DFT results

optB86b-vdW on r2SCAN geometries predicts that a nickel interstitial in tantalum disilicide [P6_222] (remark: not checked against measurements) has an E_sol(Ni) vs. bulk Ni of 1.03 eV. r2SCAN+rVV10 on r2SCAN geometries predicts that an extra Mo atom in OSG (SiCOH) with a CH3:Si ratio of 1:3 (charge state +2, E_F at midgap, averaged over the lowest-energy site of each cell) (remark: not checked against measurements; the glass is a bond-switching model) has an insertion energy relative to bulk Mo of 5.54 eV and a solution energy relative to an isolated Mo atom of -0.45 eV. HSE06 on r2SCAN geometries gives an extra La atom in hydrogenated amorphous silicon nitride (SiN:H) with 20% H (charge +2, Fermi level at mid-gap, mean over cells' lowest sites) (remark: not checked against measurements; the glass is a bond-switching model; charge or spin leaves the guest in some cells; the guest binds to a flaw of the glass in some cells; this method may prefer other sites) a solution energy relative to an isolated La atom of -4.88 eV. RPBE on r2SCAN geometries predicts that an Sn atom inserted into amorphous TiSi (inserted into the largest voids, then relaxed, average over sites) (remark: not checked against measurements; a learned potential made the glass) has an insertion energy relative to bulk Sn of 1.31 eV. PBEsol on r2SCAN geometries gives platinum on the silicon site in titanium disilicide [Fddd] (rich limits from the elemental reference phases or the onset of spontaneous vacancy formation, neglecting secondary compound phases) (remark: not checked against measurements) a Pt impurity formation energy in the Ti-rich limit, referenced to bulk Pt of -0.11 eV and a Pt impurity formation energy in the Si-rich limit, referenced to bulk Pt of 0.90 eV. optB86b-vdW on r2SCAN geometries gives interstitial Al in WSi2 [I4/mmm] (remark: not checked against measurements; may not be converged with the cell's size; it pushes an atom of Si off its site) an E_sol(Al) vs. bulk Al of 5.65 eV. PBE0-D3(BJ) on r2SCAN+rVV10 geometries gives one Ar atom in a-SiOC (9 at.% C, H-free, Si42C10O64 supercell) (most favorable site in one cell, center to nearest glass atom 3.41 Å before insertion, shortest contact after insertion 3.42 Å for Ar–O) (remark: not checked against measurements; the glass is a bond-switching model) a solution energy E_sol (gas-phase reference, negative = bound) of -0.24 eV. PBEsol on r2SCAN geometries gives Al on C's site in Mo2C [Pbcn] (remark: not checked against measurements) an E_sol(Al), μ_Al = E_bulk(Al), μ_C = E(diamond) of 5.15 eV. optB86b-vdW on r2SCAN geometries gives copper on the nitrogen site in niobium nitride [P-6m2] (remark: not checked against measurements) an E_sol(Cu) vs. bulk Cu and N2 of 8.13 eV. DD-PBE0 on r2SCAN geometries predicts that an Ba atom inserted into amorphous Al2O3 (charge state +2, E_F at midgap, averaged over the lowest-energy site of each cell) (remark: not checked against measurements; a learned potential made the glass; the glass settled further in some cells) has a solution energy relative to an isolated Ba atom of -5.10 eV. optB86b-vdW on r2SCAN geometries predicts that Zn on Al's site in Al3Sc [Pm-3m] (remark: not checked against measurements) has a defect formation energy of dissolved Zn, chemical potentials fixed by bulk Zn and bulk Al of 0.03 eV. RPBE on rescaled r2SCAN geometries gives F at a vacancy trap on the Rh sublattice of rhodium aluminide [Pm-3m] (F uptake from HF with H2 evolution, at a site bordered by 2 Al, counting the cost of creating the vacancy by moving one Rh to its elemental phase) (remark: not checked against measurements) an E_sol (no ZPE) of 2.93 eV and a ZPE-corrected solution energy (ZPE from r2SCAN) of 2.86 eV. PBEsol on r2SCAN geometries gives Ir on Al's site in TiAl3 [I4/mmm] (the lowest of the inequivalent sites, rich limits set by the pure elements or spontaneous vacancies, ignoring other compounds) (remark: not checked against measurements) an Ir impurity formation energy in the Ti-rich limit, referenced to bulk Ir of -0.87 eV and an Ir impurity formation energy in the Al-rich limit, referenced to bulk Ir of -0.33 eV. DD-PBE0 on r2SCAN geometries gives an extra Cu atom in organosilicate glass (SiCOH) with CH2 as a quarter of its bridges (charge state +1, E_F at midgap, averaged over the lowest-energy site of each cell) (remark: not checked against measurements; the glass is a bond-switching model) a solution energy relative to an isolated Cu atom of -1.30 eV. optB86b-vdW on r2SCAN geometries gives copper on the niobium site in Nb4N3 [I4/mmm] (lowest-energy inequivalent site, rich limits bounded by the elemental phases or spontaneous vacancy formation, competing compounds not considered) (remark: not checked against measurements) a Cu impurity formation energy in the Nb-rich limit, referenced to bulk Cu of 2.49 eV and a Cu impurity formation energy in the N-rich limit, referenced to bulk Cu of 0.48 eV. PBEsol on r2SCAN geometries predicts that an extra Cu atom in amorphous Hf2Si2O5N2 (charge +1, Fermi level at mid-gap, mean over cells' lowest sites) (remark: not checked against measurements; a learned potential made the glass) has an insertion energy relative to bulk Cu of 0.95 eV and a solution energy relative to an isolated Cu atom of -3.13 eV. PBEsol on r2SCAN geometries gives a single Mo impurity atom in H-free SiOC glass with 9% C (charge state +2, E_F at midgap, averaged over the lowest-energy site of each cell) (remark: not checked against measurements; the glass is a bond-switching model) an insertion energy relative to bulk Mo of 5.90 eV and a solution energy relative to an isolated Mo atom of -1.21 eV. HSE06 on r2SCAN geometries predicts that an Cu atom inserted into amorphous Na2Si2O5 (charge state -1, E_F at midgap, averaged over the lowest-energy site of each cell) (remark: not checked against measurements; a learned potential made the glass) has a solution energy relative to an isolated Cu atom of 0.75 eV. r2SCAN+rVV10 on r2SCAN geometries predicts that an Ga atom inserted into amorphous SiO2 (charge state +1, E_F at midgap, averaged over the lowest-energy site of each cell) (remark: not checked against measurements; a learned potential made the glass) has an insertion energy relative to bulk Ga of 0.89 eV and a solution energy relative to an isolated Ga atom of -2.15 eV. r2SCAN meta-GGA gives titanium on the aluminum site in nickel monoaluminide [Pm-3m] (remark: not checked against measurements) a defect formation energy of dissolved Ti, chemical potentials fixed by bulk Ti and bulk Al of 0.43 eV. PBEsol on r2SCAN geometries predicts that manganese on the carbon site in tungsten carbide [P-6m2] (remark: not checked against measurements) has an E_sol(Mn), μ_Mn = E_bulk(Mn), μ_C = E(diamond) of 5.27 eV. r2SCAN meta-GGA gives H at a vacancy trap on the Ti sublattice of Ti2CN [I4_1/amd] (hydrogen absorbed from gaseous H2 at a site bordered by 1 C, counting the cost of creating the vacancy by moving one Ti to its elemental phase) (remark: not checked against measurements) an E_sol (no ZPE) of 5.31 eV and an E_sol (with ZPE) of 5.42 eV. r2SCAN+rVV10 on r2SCAN geometries predicts that an extra Zn atom in hydrogenated amorphous silicon carbonitride (SiCN:H) with 39% H (charge +1, Fermi level at mid-gap, mean over cells' lowest sites) (remark: not checked against measurements; the glass is a bond-switching model) has an insertion energy relative to bulk Zn of 2.17 eV and a solution energy relative to an isolated Zn atom of 0.49 eV. PBEsol on r2SCAN geometries predicts that an extra Na atom in amorphous SiO2 (charge +1, Fermi level at mid-gap, mean over cells' lowest sites) (remark: not checked against measurements; a learned potential made the glass) has an insertion energy relative to bulk Na of -1.65 eV and a solution energy relative to an isolated Na atom of -2.80 eV. PBEsol on r2SCAN geometries gives a molybdenum interstitial in Ti2AlN [P6_3/mmc] (remark: not checked against measurements; it pushes an atom of Al off its site) an E_sol(Mo) vs. bulk Mo of 3.45 eV. r2SCAN on r2SCAN+rVV10 geometries predicts that one Xe atom in low-density amorphous SiO2 (most favorable site in one cell, center to nearest glass atom 3.75 Å before insertion, shortest contact after insertion 3.76 Å for Xe–O) (remark: not checked against measurements; the glass is a bond-switching model) has a solution energy E_sol (gas-phase reference, negative = bound) of -0.10 eV. r2SCAN+rVV10 on r2SCAN geometries predicts that an extra Mg atom in organosilicate glass (SiCOH) with one methyl group to each Si (charge 0, mean over cells' lowest sites) (remark: not checked against measurements; the glass is a bond-switching model) has an insertion energy relative to bulk Mg of 0.92 eV and a solution energy relative to an isolated Mg atom of -0.89 eV. PBE0-D3(BJ) on r2SCAN+rVV10 geometries gives one HCl molecule in a-SiCN:H with 39 at.% H (modeled as Si36N22C28H54) (most stable location in one simulation box, center-to-nearest-atom distance in undisturbed glass: 2.79 Å, shortest H···H contact: 1.54 Å) (remark: not checked against measurements; the glass is a bond-switching model; for the intact gas, which may also react with the glass) a solution energy E_sol (gas-phase reference, negative = bound) of -0.47 eV. DD-PBE0 on r2SCAN geometries predicts that an Sc atom inserted into amorphous Si3N4 (charge state +2, E_F at midgap, averaged over the lowest-energy site of each cell) (remark: not checked against measurements; a learned potential made the glass; the guest binds to a flaw of the glass in some cells; an electronic state is unsure; the glass settled further in some cells) has a solution energy relative to an isolated Sc atom of -4.82 eV. HSE06 on r2SCAN geometries predicts that an extra Ag atom in amorphous As2Se3 (charge 0, mean over cells' lowest sites) (remark: not checked against measurements; a learned potential made the glass; charge or spin leaves the guest in some cells; the guest binds to a flaw of the glass in some cells) has a solution energy relative to an isolated Ag atom of -2.10 eV. HSE06 on r2SCAN geometries predicts that an Mo atom inserted into amorphous Al2O3 (q = 0, ensemble mean over amorphous models, lowest-energy site in each) (remark: not checked against measurements; a learned potential made the glass) has a solution energy relative to an isolated Mo atom of -0.62 eV. r2SCAN on r2SCAN+rVV10 geometries predicts that one HF molecule in amorphous Si4O5N2 (at one cell's lowest site, centred 2.47 Å from the nearest atom of the undisturbed glass, closest contact H to O 1.61 Å) (remark: not checked against measurements; a learned potential made the glass; for the intact gas, which may also react with the glass) has a solution energy E_sol (gas-phase reference, negative = bound) of -0.37 eV.